Computed values

Compound  Symmetry  System  Functional  Remark  Result
charge-compensated Zn-doped tetragonal HfO2 (P42/nmc) with Zn on 9.38% of cation sites and vacancies on 4.69% of O sites  -  stress-free, one quasi-random Hf29Zn3O61 cell  PBEsol  the same calculation in r2SCAN+rVV10 missed its lab check; the tetragonal cell is distorted, and is tetragonal only on average  energy relative to the polar Pca21 phase -33.1 meV per formula unit
C_3≡Si• defect near the interface of SiO2 on the polar faces of 4H-SiC  -  0.8 Å into the 4H-SiC from interface 1, the Si face, (0001), of 4H-SiC against SiO2, total charge 0, reaction: Si• + H2O → Si-OH + H  r2SCAN  one path at one site in one model; the released atom ends up bonded, not free; not checked against measurements  energy of the initial state relative to the neutral dangling bond alone and H2O in the gas -0.45 eV; energy of the transition state relative to the neutral dangling bond alone and H2O in the gas 0.74 eV; energy of the final state relative to the neutral dangling bond alone and H2O in the gas -1.94 eV
Ca:HfO2, tetragonal P42/nmc, 3.12% cation-site substitution with 1.56% compensating and 1.56% additional uncompensated O-site vacancies  -  stress-free, one quasi-random Hf31CaO62 cell  HSE06 on r2SCAN+rVV10 geometries  not checked against measurements; the tetragonal cell is distorted, and is tetragonal only on average  highest filled level relative to the polar Pca21 phase's (aligned at the anions) 0.60 eV; lowest empty level relative to the polar Pca21 phase's (aligned at the anions) 0.46 eV
phosphosilicate glass with one P to eight Si (modelled as Si32P4O74)  -  reaction P=O + NH3 → P(NH2)-OH of one molecule with one P=O bond, at one 1.46 Å bond picked as typical, with the attacked P bonded to O at 1.46, O at 1.55, O at 1.57 and O at 1.58 Å, and the double bond's O to 1 P, at the transition state  r2SCAN+rVV10  the glass is a bond-switching model  imaginary wavenumber with the rest of the glass held still 1275 cm-1; distance from the attacked P to the double bond's O 1.58 Å; distance from the attacked P to the molecule's N 1.85 Å; distance from the molecule's N to the transferred H 1.34 Å; distance from the double bond's O to the transferred H 1.20 Å
a-Al2O3 with an OH site density of 7.2 sites/nm²  -  reaction C6H6N* + H* → aniline at a full inhibitor layer of aniline (bound by aniline + OH* → C6H6N* + H2O; 4.5 per nm²), 1.11 nm² cell  transition-state theory on r2SCAN+rVV10  this method missed its lab check on layers' densities and losses; one patch of a glass that a learned potential made; the slab has a lower form  Arrhenius activation energy of the forward reaction (250 °C) 0.15 eV; log10 of the prefactor of the forward reaction in s⁻¹ (250 °C) 12.7; log10 of the rate constant of the forward reaction in s⁻¹ (250 °C) 11.3; log10 of the reverse rate constant in s⁻¹ (250 °C) 6.8; Arrhenius activation energy of desorption of the gaseous product (250 °C) 1.51 eV; log10 of the prefactor of desorption of the gaseous product in s⁻¹ (250 °C) 18.8
H-covered Ge(001)-2×1, with its top layer of Si  -  band of the Si-H stretch of SiH bonded to two Ge (one mode per cell) at the reacting site after the step H* + H* → H2(g) (with both atoms from the first of two neighbouring top atoms that aren't dimerised (SiH-H and SiH-H); each site atom also has an outer H), 2.6 nm² cell  r2SCAN+rVV10  not checked against measurements; this method's intensities are noisy on Si and Ge, and weak ones by twofold or more; the product may have lower forms  infrared intensity (per cell, field normal to the surface) 20 km/mol
Si(111):Cl (one Cl atop each top-layer Si atom) at an added Cl coverage of 5.2 per nm²  -  reaction HCl(g) → Cl(surface) + 1/2 H2(g), 1.15 nm² cell  HSE06//r2SCAN+rVV10  r2SCAN+rVV10 missed its lab check on metals; a rebuilt layer, which a real surface needn't reach  mean reaction energy (from zero up to this coverage) 0.08 eV
CF adsorbed on hydroxylated α-quartz SiO2(0001) with 9.7 geminal OH groups per nm²  -  coverage 0.70 per nm², reacted: CHOF (with OH from the surface, on Si)  RPBE-D3//r2SCAN+rVV10  the same calculation in r2SCAN+rVV10 missed its lab check; other products may be lower  reactive adsorption energy from the gas (negative if exothermic) -1.62 eV
perovskite (CaTiO3)_8 containing 3 substitutional Sn at Ti positions  -  one quasi-random cell, stress-free, space group P1, pseudocubic axes a ≤ b ≤ c  LDA  not checked against measurements; the cell is polar, so this may be a frozen ferroelectric's response; includes local shifts around the defects  ionic polarization from formal charges 3.3 μC/cm²
amorphous HfO2 with 6.7 OH per nm²  -  (cyclopentadienyl)tris(dimethylamido)hafnium adsorbed on a full inhibitor layer of 3-hexyne (bound by hexyne + H* → C6H11*; 2.5 per nm²), less one molecule per cell,, 1.19 nm² cell  r2SCAN+rVV10  not checked against measurements; one patch of a glass that a learned potential made  molecular adsorption energy (negative if bound) -1.08 eV
gaseous OsCl3  -  name: osmium trichloride  PBE0-D3(BJ)//ωB97X-D3(BJ)  -  electronic energy of the doublet relative to the quartet 0.50 eV
bixbyite In2O3  Ia-3, cubic  interstitial hydrogen (H_i), in the growth that favours it most, with chemical potentials relative to the elements of -0.71 eV for H  r2SCAN with HSE06 band edges  a lower state may be missing; not checked against measurements  formation energy with Fermi level at valence band top (charge +1) -1.87 eV; formation energy with Fermi level in mid gap -0.57 eV